Simulation summary

Within HSE06, an N atom (bonded to 3 Si at 1.70 to 1.72 Å; 2.6 Å from the defect's centre; 2.1 Å into the amorphous Si3N4 from the interface) at interstitial H (charge -1; 1.1 Å into the amorphous Si3N4 from the interface) in a stack of Si3N4 on Si(001) (remark: one small model of the interface) is found to have a ground-state intrinsic atomic orbital charge q_IAO of N of -1.13 e.